DFT results

Compound	Symmetry	System	Method	Result
Ga3Al4P2As5	R3m	neutral As on the Ga site (site 3 of 3), 56 atoms/cell	HSE06 hybrid DFT	calculated widest gap near the Fermi level 0.375 eV; calculated gap between filled and empty levels 0.375 eV
Ti4CoZn3 (1 1 0)	P4/mmm	8.5 Å thick layer	r2SCAN meta-GGA	density of states within about 0.2 eV of the Fermi level 0.636 states/eV per atom; spin polarisation near the Fermi level 7.62 %; largest spin moment on one atom 1.625 μB